| Compound | Symmetry | System | Method | Remark | Result |
|---|---|---|---|---|---|
| orthorhombic Zn3AuLa2 | Fmmm | - | r2SCAN | - | states at the Fermi level per eV per atom of its element (La 5d) 1.22; states at the Fermi level per eV per atom of its element (La 4f) 0.15; states at the Fermi level per eV per atom of its element (Au 5d) 0.061; states at the Fermi level per eV per atom of its element (Zn 3d) 0.010 |
| monoclinic Ga3PdZr2 | Cm | - | r2SCAN | - | shear modulus 63.8 GPa; Young's modulus 165 GPa; Poisson ratio 0.29; density 7.89 g/cm³; hydrostatic bulk modulus 131 GPa; universal anisotropy index 0.35 |
| orthorhombic Ga2AgYb | Pnma | - | r2SCAN | - | formation energy -0.51 eV per atom |
| hexagonal GaCuRhMg3Y3 | P-6 | - | r2SCAN | metallic, and in good metals electrons carry most of the heat | bulk over shear modulus 2.30; longitudinal sound speed 4.68 km/s; transverse sound speed 2.46 km/s; mean sound speed 2.75 km/s; Debye temperature 294 K; minimum lattice thermal conductivity 0.69 W/(m K) |
| tetragonal ZnAuSrGe2 | I-4m2 | - | r2SCAN | - | absorption of a small sphere in water (400 to 700 nm) 12 μm²/μm³; absorption of a small sphere in water (700 to 1350 nm) 8.8 μm²/μm³ |
| orthorhombic In2Sc5Te2 | Cmce | - | r2SCAN | - | magnetisation 0.16 T; spin polarisation at Fermi level 96 % |
| Sc5Ni2Ge | I4/mcm | - | r2SCAN | - | formation energy -0.52 eV per atom |
| monoclinic Nb2Sn2O7 | C2/m | - | r2SCAN | - | distance to the next valence band 1.36 eV |
| orthorhombic Bi2Pd8P | Immm | - | r2SCAN | - | shear modulus 26.7 GPa; Young's modulus 75.2 GPa; Poisson ratio 0.41; density 11.6 g/cm³; hydrostatic bulk modulus 134 GPa; universal anisotropy index 0.64 |
| hexagonal BiRuLa3 | P6_3/mmc | - | r²SCAN+rVV10 | - | interband ε2 (3 eV) 19; interband ε2 (5 eV) 8.1 |
| Cd2Mn3O8 | C2/m | - | r²SCAN+U | - | bulk modulus 157 GPa |
| Y2In2Al | C2/m | - | r2SCAN | - | elastic constant (C11) 129 GPa; elastic constant (C12) 47.3 GPa; elastic constant (C13) 24.5 GPa; elastic constant (C22) 106 GPa; elastic constant (C23) 62.0 GPa; elastic constant (C33) 107 GPa |
| orthorhombic MgSrGe3 | Cmcm | - | r2SCAN | - | calculated band gap 0.00 eV |
| Tl2MoI4Cl2 | P-1 | - | r²SCAN+U+rVV10 shifted to the HSE06 gap | - | refractive index at 589 nm (at 38° from a) 1.19; refractive index at 589 nm (at 30° from b) 2.49; refractive index at 589 nm (at 48° from c) 2.59 |
| LiPbUS4 | Imma | - | r2SCAN | - | volume 24.4 Å³ per atom |
| CuAg5Au2 | Pbam | - | r2SCAN | - | volume 16.6 Å³ per atom |
| tetragonal Ir2TaTiCa | I-4m2 | - | r2SCAN | - | interband ε2 (3 eV) 11; interband ε2 (5 eV) 13 |
| tetragonal InZn3Pt4 | I4/mmm | - | r2SCAN | - | elastic constant (C11) 263 GPa; elastic constant (C12) 159 GPa; elastic constant (C13) 153 GPa; elastic constant (C33) 253 GPa; elastic constant (C44) 70.1 GPa; elastic constant (C66) 105 GPa |
| hexagonal ZnBaOTe | P6_3mc | - | r²SCAN+rVV10 | - | mean Bader basin volume (Ba) 27.2 Å³; mean Bader basin volume (Zn) 14.7 Å³; mean Bader basin volume (O) 17.1 Å³; mean Bader basin volume (Te) 42.4 Å³ |
| tetragonal Ga3Au4MgBa2 | P-4m2 | - | r2SCAN | - | states at the Fermi level 0.68 per eV per atom |
| triclinic In2Ba2Sb2P | P-1 | - | r²SCAN+rVV10 | - | interband ε2 (3 eV) 12; interband ε2 (5 eV) 6.8 |
| Rh4IrZn5 | P4/mmm | 193Ir Mössbauer spectrum | r2SCAN | - | isomer shift against Ir metal (Ir) -1.10 mm/s |
| cubic WV2Nb | Fm-3m | - | r2SCAN | - | absorption of a small sphere in water (400 to 700 nm) 10 μm²/μm³; absorption of a small sphere in water (700 to 1350 nm) 5.6 μm²/μm³ |
| monoclinic Zn4P6S18 | C2/m | - | r²SCAN+rVV10 | - | field gradient Vzz (Zn) 3.14 ×10²¹ V/m²; field gradient's asymmetry (Zn) 0.34; quadrupole coupling size (Zn) 9.27 MHz; highest NQR line (Zn) 2.72 MHz |